DFT results

1. Y3Ir4Ga4 (space group Immm): DFT (r2SCAN) net magnetic moment μ 0.00 μB/atom
2. Gd2ZnS4 (space group Pc, no. 7): DFT (PBE) formation enthalpy -1.68 eV/atom
3. rubidium cobalt trichloride (space group Pm-3m, no. 221): r2SCAN+U net magnetic moment μ 0.00 μB/atom
4. YCr(BO3)2 (space group R-3): DFT (PBE) mean atomic volume 10.4 A^3/atom
5. MnAl2SiO6 (space group C2, no. 5): r2SCAN+U density 3.84 g/cm^3, formation energy ΔEcp relative to the most competing phases 73 meV per atom
6. KTlO (space group C2/m): r2SCAN+rVV10 net magnetic moment μ 0.00 μB/atom
7. WRe6B3 (space group P63mc, no. 186): DFT (r2SCAN) formation enthalpy -0.25 eV/atom
8. CdBrF (space group Pmmn, no. 59): hybrid DFT (HSE06) calculated VBM–CBM gap 3.21 eV
9. UCuSn (space group P63mc, no. 186): DFT (r2SCAN) net magnetic moment μ 0.00 μB/atom
10. MnPdF4 (space group I41md, no. 109): r2SCAN+U net magnetic moment μ 0.00 μB/atom
11. Ti4NbMoAl2 (space group I4/mmm), (110) surface: DFT (r2SCAN) surface formation energy 2.17 J/m²
12. CuMn3Se4 (space group R3m): DFT (r2SCAN) mean atomic volume 19.8 A^3/atom
13. Cs2TlMoF6 (space group Fm-3m, no. 225): DFT (PBE) largest site-resolved magnetic moment 1.69 μB, magnetic polarization J 0.16 T, energy by which FM order is favored over the best competing order 0.0 meV per magnetic atom
14. lithium orthotitanate (space group P-421c, no. 114): hybrid DFT (HSE06) calculated VBM–CBM gap 6.47 eV
15. Fe5Rh7Sn4 (space group I222, no. 23): DFT (PBE) largest site-resolved magnetic moment 3.06 μB, magnetic polarization J 0.80 T, unsigned degree of spin polarisation at EF 33 %, energy by which FM order is favored over the best competing order 47 meV per magnetic atom
16. sodium monosilicide (space group C2/c, no. 15): DFT (r2SCAN) density 1.79 g/cm^3, formation energy ΔEcp relative to the most competing phases -62 meV per atom, cohesion energy 2.94 eV/atom
17. MgAsP (space group Pna21, no. 33): hybrid DFT (HSE06) calculated minimum direct band gap 2.09 eV
18. MnMo5O12 (space group P-1, no. 2): r2SCAN+U mean atomic volume 11.3 A^3/atom
19. antifluorite dirubidium oxide: diffusion Monte Carlo on cohesion (with LDA's fixed nodes) DMC cohesive energy 2.52 eV/atom; vs measured: cohesive energy = 743 kJ/mol (atomization energy of the solid, per formula unit)
20. LiNiZn2 (space group Fm-3m, no. 225): DFT (r2SCAN) mean atomic volume 12.2 A^3/atom
21. HfW2C3 (space group P-3m1): DFT (r2SCAN) density 14.70 g/cm^3, formation energy ΔEcp relative to the most competing phases 268 meV per atom, cohesion energy 7.74 eV/atom, D(EF) 0.44 per eV per atom
22. HfIrGe (space group F-43m, no. 216): DFT (PBE) mean atomic volume 19.5 A^3/atom
23. Al3SiO5N (space group P1, no. 1): DFT (r2SCAN) net magnetic moment μ 0.00 μB/atom
24. CePtSi (space group I41md): DFT (r2SCAN) (remark: the magnetic order is undecided) largest site-resolved magnetic moment 0.86 μB, magnetic polarization J 0.00 T, unsigned degree of spin polarisation at EF 0.0 %, energy by which FM order is favored over the best competing order 0.0 meV per magnetic atom